First-principles data

| crystal | space group | method | remark | highest zone-center phonon frequency [cm⁻¹] |
|---|---|---|---|---|
| Co3Ni3Al5Ge | Cmm2, no. 35 | MACE-MPA-0 (machine-learned potential) | without LO-TO splitting | 356 |